Calculated properties

cubic Zr3GeO8 (space group P-43m) | DFT-HSE06 | theoretical band gap 5.72 eV
SrMg2Bi2 (space group I4/mmm) | MN12-SX | theoretical band gap 0.74 eV